Calculated properties

crystal; symmetry; case; theory; remark; result
Ca₂CdAs₂; Cm; -; r2SCAN+rVV10; -; formation enthalpy -1.12 eV/atom
Sc₃SbTe₃; I4₁32; -; DFT-r2SCAN; -; mean atomic volume 29.0 Å3/atom
YCr(BO₃)₂; R3̄; -; r2SCAN+rVV10; -; "elongation of the equilibrium crystal habit 1; flatness of the equilibrium crystal shape 1.16; largest {hkl} Wulff area fraction 59 %; weighted surface energy γ̄ (Wulff shape) 1.314 J m⁻²; formation energy of a 5 nm nanoparticle -2.874 eV/atom; equilibrium morphology sphericity 0.91"
Y₃HfGa₁₂; P4/mmm; -; DFT-r2SCAN; -; mean atomic volume 18.5 Å3/atom
Mg8Hg8Si16BiAs31; P1; -; r2SCANh; -; formation enthalpy -0.23 eV/atom
Hf₃₆F; P3m1; spin-unpolarized; DFT-r2SCAN; -; calculated bandgap 0.00 eV
(103) NiAl₂ surface; I4/mmm; spin-unpolarized; DFT-r2SCAN; -; E_surf 1.75 J m⁻²
FeGaO4; P21/c; (11-1) surface; DFT-r2SCAN; -; E_surf 0.70 J m⁻²
Y₈OsSi₇O₂₈; Cm; -; r2SCAN0; -; magnetic moment per atom 0.00 μB/atom
Rb₁₆Hg₇NiF₃₂; Pmmm; -; r2SCAN0; -; mean atomic volume 19.8 Å3/atom
B1 LiBr; -; -; an optimally tuned hybrid (PBE-based); -; "tuned fraction of short-range exact exchange 48.0 %; WF spread Ω for the orbital used to tune the hybrid 1.74 Å²"
ZnAlAsSe; Pmn2₁; -; DFT-r2SCAN; -; "mass per unit volume 4.49 g cm⁻³; decomposition energy ΔE_d (compound minus competing phases) 2 meV atom⁻¹; E_coh per atom 3.35 eV/atom"
(100) LaNi₂In₂ surface; C2/m; spin-unpolarized; r2SCAN+rVV10; -; E_surf 1.21 J m⁻²
Sr5Cu2O8; I4/mmm; (101) surface; PET-MAD, on structures that it relaxed and DFT didn't; on (101), nearest to Cu and O; "activation energy for dissociative chemisorption of H₂(g) (ML potential energies and geometries) 0.687 eV; ΔE‡(H₂* dissociation, MLIP//MLIP) 0.77 eV; MLIP transition-state energy for H₂ dissociation on MLIP-relaxed structures 0.69 eV"
Pd₅Te₆; C2/m; -; DFT-r2SCAN; -; "mass per unit volume 8.23 g cm⁻³; decomposition energy ΔE_d (compound minus competing phases) 76 meV atom⁻¹; E_coh per atom 3.39 eV/atom; D(E_F) 0.62 per eV per atom"
AgSn4; Ccce; -; DFT-r2SCAN; -; magnetic moment per atom 0.00 μB/atom
(202̄1) ZrS surface; P6₃/mmc; -; r2SCAN+rVV10; -; work function 3.64 eV
Sc3InS6; R3; -; DFT-HSE06; -; magnetic moment per atom 0.00 μB/atom
VNi₄Zn₃; I4/mmm; -; DFT-r2SCAN; -; mean atomic volume 11.8 Å3/atom
Rh₃Te₂; Cmcm; -; DFT-r2SCAN; -; magnetic moment per atom 0.00 μB/atom
Sc₄MgAg₃; Pmmm; -; DFT-r2SCAN; -; "elastic shear modulus 34 GPa; Young modulus 88 GPa"
(107) Mg₃Ag₂ surface; I4/mmm; -; DFT-r2SCAN; -; E_surf 0.90 J m⁻²
ordered Cu₂Hg₀.₆Zn₀.₄SnS₄; C2; -; DFT-r2SCAN; -; "mass per unit volume 5.22 g cm⁻³; decomposition energy ΔE_d (compound minus competing phases) 8 meV atom⁻¹; E_coh per atom 3.43 eV/atom"
(0001) Ni₂SnSe₃ surface; P3̄m1; -; r2SCAN+rVV10; -; work function 4.92 eV